WSSe, free-standing 2D crystal, 2L, θ = 180°, Se atop W / HSE06@PBE (remark: doubtful) / E_vac − E_VBM: 5.9 eV
WSeTe, free-standing 2D crystal, untwisted bilayer, Te facing a hollow of the other layer / r2SCAN (remark: doubtful) / E_vac − E_VBM: 5.5 eV
WS2, free-standing 2D crystal, parallel bilayer, S-on-S stacking / SCAN / E_vac − E_VBM: 5.8 eV
SbBiSeTe2, free-standing 2D crystal, 2L, θ = 180°, Te atop Se / PBEsol+D3 (remark: doubtful) / E_vac − E_VBM: 4.8 eV
BiSbSe2Te, free-standing 2D crystal, 2L, θ = 180°, Se atop Te / LDA / E_vac − E_VBM: 5.6 eV
Bi2Te3, free-standing 2D crystal, 2L, θ = 180°, Te atop Te / r2SCAN+rVV10 / E_vac − E_VBM: 5.5 eV
SnS2, sheet, two layers, parallel, S over S / PBE+D3(BJ) / E_vac − E_VBM: 6.7 eV
InS, free-standing 2D crystal / PBE+D3(BJ) / E_vac − E_VBM: 6.4 eV
PtSSe, free-standing 2D crystal, parallel bilayer, Se-on-Se stacking / LDA (remark: doubtful) / E_vac − E_VBM: 5.9 eV
MoSeTe, free-standing 2D crystal, bilayer, parallel stacking, Te over Se / HSE06@PBE (remark: doubtful) / E_vac − E_VBM: 5.6 eV